{"formula": "Ag2SnSiTe4", "sg": "Fmm2", "case": "(110) surface, ending in Te over Te and Ag2SnSi", "xc": "r2SCAN+rVV10", "shift of the outer Te atoms toward the vacuum, relative to the slab midplane [angstrom]": -0.48}
{"formula": "H3ISr2", "sg": "P-3m1", "case": "(0001) surface plane, terminated by half a layer of I over Sr", "xc": "r2SCAN", "shift of the outer I atoms toward the vacuum, relative to the slab midplane [angstrom]": -0.12}
{"formula": "B2FeInO6", "sg": "R-3", "case": "(01-12) surface plane, terminated by half a layer of B2O2 over 2 O", "xc": "r2SCAN+U", "shift of the outer O atoms toward the vacuum, relative to the slab midplane [angstrom]": -0.20, "shift of the outer B atoms toward the vacuum, relative to the slab midplane [angstrom]": -0.58}
{"formula": "BaCaCrF7", "sg": "P2/c", "case": "(111) surface, ending in 4 F over 3 F", "xc": "r2SCAN+U", "shift of the outer F atoms toward the vacuum, relative to the slab midplane [angstrom]": -0.08}
{"formula": "SbTe5Y5", "sg": "C2/m", "case": "(010) surface plane, terminated by SbTe5Y5 over SbTe5Y5", "xc": "r2SCAN+rVV10", "shift of the outer Y atoms toward the vacuum, relative to the slab midplane [angstrom]": -0.21, "shift of the outer Sb atoms toward the vacuum, relative to the slab midplane [angstrom]": 0.16}
{"formula": "Al2MgN4Si", "sg": "I-42m", "case": "(101) surface plane, terminated by half a layer of Mg over N", "xc": "r2SCAN", "shift of the outer Mg atoms toward the vacuum, relative to the slab midplane [angstrom]": -0.26}
{"formula": "1T-niobium(IV) telluride", "sg": "P-3m1", "case": "(0001) surface plane, terminated by Te over Nb", "xc": "r2SCAN+rVV10", "shift of the outer Te atoms toward the vacuum, relative to the slab midplane [angstrom]": -0.01}
{"formula": "piemontite (Al2Ca2HMnO13Si3)", "case": "(100) surface plane, terminated by Ca over O, O and O", "xc": "r2SCAN+U", "shift of the outer Ca atoms toward the vacuum, relative to the slab midplane [angstrom]": -0.60}
{"formula": "EuGe2Ni", "sg": "Cmcm", "case": "(110) surface plane, terminated by Eu over Ge", "xc": "r2SCAN", "shift of the outer Eu atoms toward the vacuum, relative to the slab midplane [angstrom]": -0.13}
{"formula": "Ba2BrP7", "sg": "P21/m", "case": "(100) surface plane, terminated by Ba over Br", "xc": "r2SCAN+rVV10", "shift of the outer Ba atoms toward the vacuum, relative to the slab midplane [angstrom]": -0.48}
{"formula": "Bi3Sr5", "sg": "P63/mcm", "case": "(10-11) surface plane, terminated by half a layer of Sr over Bi", "xc": "r2SCAN+rVV10", "shift of the outer Sr atoms toward the vacuum, relative to the slab midplane [angstrom]": -0.47}
{"formula": "Sr2YSbO6", "sg": "R-3", "case": "(10-14) surface, ending in O over O and Sr2YSbO2", "xc": "r2SCAN", "shift of the outer O atoms toward the vacuum, relative to the slab midplane [angstrom]": -0.34}
{"formula": "As3PSe2Y6", "sg": "C2/m", "case": "(001) surface plane, terminated by half a layer of As over Y and Se", "xc": "r2SCAN", "shift of the outer As atoms toward the vacuum, relative to the slab midplane [angstrom]": -0.05}
{"formula": "Ba8NiPdAu2", "sg": "P2/m", "case": "(010) surface, ending in half a plane of Ba2Pd over Ba2Au", "xc": "r2SCAN", "shift of the outer Ba atoms toward the vacuum, relative to the slab midplane [angstrom]": -0.13, "shift of the outer Pd atoms toward the vacuum, relative to the slab midplane [angstrom]": -0.42}
{"formula": "Lu2MoO6", "sg": "I-42m", "case": "(102) surface plane, terminated by O (out of LuO2) over LuO (out of LuO2) and MoO2", "xc": "r2SCAN", "shift of the outer O atoms toward the vacuum, relative to the slab midplane [angstrom]": -0.33}
{"formula": "AgMg8Zn2", "sg": "C2/m", "case": "(010) surface plane, terminated by AgMg8Zn2 over AgMg8Zn2", "xc": "r2SCAN", "shift of the outer Ag atoms toward the vacuum, relative to the slab midplane [angstrom]": -0.29, "shift of the outer Zn atoms toward the vacuum, relative to the slab midplane [angstrom]": -0.03}